According to r²SCAN+rVV10, polar o-ZrO$_2$ with 18.8% of the cations replaced by Tm and 4.69% of the O sites left vacant as compensation (at zero stress, single quasirandom Zr$_{26}$Tm$_6$O$_{61}$ supercell without domain walls, tensor axes: 1 long axis, 3 along P (P = 0 in fluorite)) (remark: not checked against measurements; the polar phase is strongly distorted) has a piezoelectric modulus e$_{31}$ of 0.45 C/m2, a piezoelectric modulus e$_{32}$ of -0.67 C/m2, a piezoelectric modulus e$_{15}$ of 0.22 C/m2 and a piezoelectric modulus e$_{24}$ of 0.52 C/m2.

According to r²SCAN+rVV10 on rescaled r²SCAN geometries, F at a vacancy trap on the Si sublattice of tantalum disilicide [P6$_2$22, no. 180] (F coordination: 1 Si + 1 Ta, incl. E$_f$(V_Si) vs. elemental Si, F source: HF, H$_2$ released) (remark: not checked against measurements) has an E$_{sol}$ (no ZPE) of 2.93 eV and a solution energy E$_{sol}$ with r²SCAN ZPE of 2.87 eV.

According to LDA, perovskite SrTiO3 ((111) film clamped to the lattice of SrMoO3, space group P1, pseudocubic axes a ≤ b ≤ c, single domain at 0 K and fixed strain) (remark: the same calculation in r2SCAN+rVV10 missed its lab check; a very soft mode makes the permittivity uncertain normal to the film; functionals disagree over twofold along one direction; functionals give different space groups; the cell is polar, so this may be a frozen ferroelectric's response; omits the quantum motion that keeps real SrTiO3 non-polar) has a lowest principal static k-value of 169, an intermediate principal static relative permittivity of 298 and a highest principal value of the static permittivity tensor of 1090.

According to r²SCAN, SnTaS$_2$ [P6$_3$/mmc, no. 194] (cell and coordinates from the r²SCAN meta-GGA) has a ρ₀λ product along a (constant mean free path approximation) of 18.7 ×10⁻¹⁶ Ω m², a ρλ along the c axis at constant λ of 63.1 ×10⁻¹⁶ Ω m² and a ρλ (constant λ, from direction-averaged σ) of 24.4 ×10⁻¹⁶ Ω m².

According to PBEsol on HSE06 geometries, Al on N's site in wurtzite AlN [P63mc] (charge +3, spin 1/2, about C1 symmetry) (remark: this charge is never the stable one) has a total net spin on aluminum atoms of 0.70 electrons and a total net spin on nitrogen atoms of 0.30 electrons.

At the r²SCAN level, interstitial F in amorphous In-Ga-Zn oxide (In:Ga:Zn = 4:2:3) (at a site where it rests at charge -1 as a fluoride ion, with F bonded to Zn at 2.00 Å, In at 2.24 Å, In at 2.25 Å, Fermi level at the conduction band minimum, against ½F2) (remark: a learned potential made the glass; not checked against measurements; one site in one model) shows a ΔE$_f$ (charge -1) of -2.83 eV.

At the r²SCAN+rVV10 level, a C atom (in C6H16HfN2; bonded to 3 H and C; one of 2 alike) of the adsorbed product of the step O-Hf(NEtMe)3* + H → O-Hf(NEtMe)2* + HNEtMe (earlier: Hf(NEtMe)4 binds at O-H and loses NEtMe as HNEtMe) on α-cristobalite SiO2(101) with 4.9 single silanols per nm² (coverage 0.61 per nm²) (remark: the product may have lower forms) shows an internuclear distance of the carbon-hydrogen bond of 1.09 Å, an interatomic distance between bonded C atoms of 1.53 Å and a height z (z = 0 at the top heavy atom of the adsorbate-free surface) of 3.3 Å.

According to HSE06, interstitial C near the interface of SiO2 on 4H-SiC(11-20) (6.4 Å into the 4H-SiC from interface 1, bonded to 1 C + 2 Si at charge +2, bonded to 1 C + 3 Si at charge -2) (remark: one site in one model) has a net magnetic moment (spin only) in charge state +1 of 1 μ_B, a nearest-neighbor distance of the C atom, to C, charge state +1 of 1.308 Å, an IAO-based partial atomic charge on C at total charge +1 of -0.49 e and a Hirshfeld spin moment of the C atom carrying the most spin, charge state +1 of 0.31 μ_B.

According to ωB97M-V//r²SCAN+rVV10, the reaction Ge2H6 → GeH2(GeH3)* + H* (opening one of the surface's Si-Si bonds) on Si(100)-(2×1) with H-Si-Si-H surface dimers (one H per dimer atom) (1.18 nm² supercell) (remark: r2SCAN+rVV10 missed its lab check on barriers) has an activation barrier from the adsorbed state of 2.64 eV and a transition-state energy referenced to the reactants at infinite separation of 2.14 eV.

At the r²SCAN+rVV10//rev-vdW-DF2 level, the cleavage of adsorbed SiCl$_2$N(C(CH$_3$)(NCH$_3$))(CH$_3$) into surface-bound N,N'-dimethylacetamidinate and SiCl$_2$ on the silicon-terminated (011) face of IrSi (axes chosen so that b < a < c) (Me-amd: N,N'-dimethylacetamidinate) (remark: not checked against measurements) shows a Δ$_r$E for separately adsorbed species of -0.28 eV.

According to ωB97M-V//ωB97X-D3(BJ), the gas-phase dissociation VCp⁻ → V + Cp⁻ (remark: not checked against measurements; a ground state's spin is unsure) has a 0 K dissociation energy of 2.00 eV.

At the r²SCAN+rVV10 level, a free-standing (112) film of 8 cation layers cut from tetragonal (P42/nmc) HfO2 (indexed on a 3.6 × 3.6 × 5.2 Å cell, with 1 NH3 taken up on each face per 36 Å² cell) (remark: not checked against measurements; it may have no barrier to the lower form; only metastable) shows a surface stress along the 5.04 Å cell edge (tensile positive) of -2.16 N/m, a surface stress ⊥ 5.04 Å cell edge (+ tensile, − compressive) of 3.13 N/m and an absolute in-plane shear surface stress parallel to the 5.04 Å cell edge of 0.62 N/m.